{"formula": "amorphous In-Zn oxide (In:Zn = 2:1)", "case": "O atom (bonded to 4 In at 2.13 to 2.27 Å), defect-free, quenched sample 1", "xc": "r2SCAN with semicore states", "remark": "such values missed their lab check; a learned potential made the glass; the sign means little, as η is near 1", "C_Q (e²qQ/h) of ¹⁷O [MHz]": -3.47}
{"formula": "AlH(CH₃)₂Cl on Al/Ir-terminated IrAl(110)", "xc": "RPBE//rev-vdW-DF2", "remark": "the same calculation in rev-vdW-DF2 missed its lab check; a bond is so stretched that an adsorbate may be little more than its pieces", "formation energy taking Al(s), CH₄(g), HCl(g) and H₂(g) as the reference states [eV]": -1.04}
{"formula": "Ca + Mn system (two neutral atoms in free space)", "case": "lowest state found, referenced to the free atoms", "xc": "scalar-relativistic r2SCAN", "remark": "not checked against measurements", "interatomic potential energy U(r) at r = 0.2 Å [eV]": 9478.2, "interatomic potential energy U(r) at r = 0.25 Å [eV]": 5914.6, "interatomic potential energy U(r) at r = 0.3 Å [eV]": 3837.2, "interatomic potential energy U(r) at r = 0.35 Å [eV]": 2570.0, "interatomic potential energy U(r) at r = 0.4 Å [eV]": 1787.1, "interatomic potential energy U(r) at r = 0.45 Å [eV]": 1290.7}
{"formula": "amorphous InGaZnO4 (cooled at 3 K/ps)", "case": "Zn atom (neighbours O at 1.93, 1.98 and 1.99 Å; nearest metal Ga at 2.99 Å; 2.12 Å from the defect) at an O vacancy (charge +1; the missing O was bonded to 1 In, 1 Ga and 2 Zn; nearest metals Ga at 1.8 Å, Zn at 2.1 Å, Zn at 2.5 Å, In at 2.6 Å and Ga at 3.5 Å)", "xc": "r2SCAN meta-GGA", "remark": "a learned potential made the glass; it may ionize in a larger cell; this form is never the stable one in HSE06", "s-projected atomic spin population (PAW sphere) [electrons]": 0.037, "atomic p spin population (PAW sphere) [electrons]": 0.037, "spin-up minus spin-down d occupation in the atom's PAW sphere [electrons]": 0.008}
{"formula": "gaseous Mo(EtCp)2", "case": "name: bis(ethylcyclopentadienyl)molybdenum", "xc": "PBE0-D3(BJ)//ωB97X-D3(BJ)", "remark": "not checked against measurements", "VEA [eV]": 0.27, "adiabatic electron affinity (EA_a) [eV]": 0.50, "VDE (anion) [eV]": 0.62}
{"formula": "anatase TiO₂ with 2 Ti replaced by W and 1 Ti vacancy per 8 f.u.", "case": "energetically preferred among sampled configurations, mechanically free, P2 structure, axes a ≤ b of the anatase parent cell", "xc": "DFT-LDA", "remark": "the same calculation in r2SCAN+rVV10 missed its lab check", "ω_soft (E ∥ a) [cm⁻¹]": 191, "soft TO mode frequency for E ∥ b [cm⁻¹]": 191, "soft-mode frequency along the c axis [cm⁻¹]": 295, "Δε_soft/ε_ion along a": 0.14, "soft-mode share of the b-axis lattice permittivity": 0.14, "fractional soft-mode contribution to ε_ion along c": 0.13}
{"formula": "Si1 Te1 Zr1", "sg": "P4/nmm", "case": "relaxed using the r2SCAN functional", "xc": "PBEsol + Boltzmann transport with a constant relaxation time", "remark": "the same calculation in r2SCAN missed its lab check on Hall coefficients for a constant mean free path; without dispersion, so weakly bound layers or chains may lie too far apart; so anisotropic that a polycrystal's value can lie far from the mean", "ordinary R_H at 295 K (H ∥ a, low-field limit, negative if electron-like) [×10⁻¹⁰ m³/C]": -7.54, "low-field ordinary Hall coefficient R_H at 295 K for B ∥ c [×10⁻¹⁰ m³/C]": 1.87, "orientation-averaged normal Hall coefficient at 295 K (low field, negative for n-type conduction) [×10⁻¹⁰ m³/C]": -4.40}
{"formula": "oxygen vacancy in amorphous In–Ga–O (In:Ga = 3:1)", "case": "180-atom supercell, sample 8, E_F at the CBM, referenced to ½O₂", "xc": "HISS", "remark": "a learned potential made the glass; not checked against measurements", "minimum formation energy among the sites for charge 0 [eV]": 2.70}